DFT results

formula  symmetry  case  method  remark  result  expt.
GaY2BN4  Cm  -  DFT (PBE)  -  crystallographic density D_x 3.977 g/cm^3; ⟨d_NN⟩ 1.753 Å; a-axis length 12.35 Å; unit cell dimension b 3.665 Å; length of lattice vector c 6.859 Å; lattice angle β of the conventional cell 122.2 degrees  -
In2AlN3  P-3m1  +2.4% strain along [11-20], no Poisson relaxation  DFT (PBEsol)  -  effective mass of electrons 0.12 m_e  -
SiAl2  P-3m1  -  DFT (PBEsol)  -  crystallographic density D_x 2.927 g/cm^3; ⟨d_NN⟩ 2.724 Å; a-axis length 2.840 Å; length of lattice vector c 13.33 Å; average nearest-neighbor distance at the 12-coordinate Si site 2.753 Å  -
GaB3P4  P-43m  -  PET-MAD-S 1.6 (machine-learned potential)  -  bulk modulus B 141 GPa  -
face-centered cubic palladium  -  -  DFT (PBEsol)  -  mean density of states in a window of roughly ±0.2 eV centred on E_F 2.259 states/eV per atom; Fermi velocity averaged over the Fermi surface 2.789 10⁵ m/s; direction-averaged Drude plasma frequency 7.082 eV; direction-averaged ρλ 4.275 10⁻¹⁶ Ω m²  plasma energy = 5.5 eV
AuCuP  P4/nmm  -  PET-OMat-S (machine-learned potential)  without LO-TO splitting  highest phonon wavenumber at q = 0 (without LO–TO splitting) 356 cm⁻¹  -
t-hafnium(IV) oxide  -  +2% strain along [001], no Poisson relaxation  DFT (PBEsol)  -  ⟨d_NN⟩ 2.060 Å; shortest bond length from Hf to its first coordination sphere 2.060 Å; maximum distance from Hf to its first-shell neighbors 2.060 Å  -
PtNi3Si4  R3  (0001) plane strained biaxially by -1.5%  PET-OMat-S (machine-learned potential)  -  cell volume per atom 12 Å^3/atom  -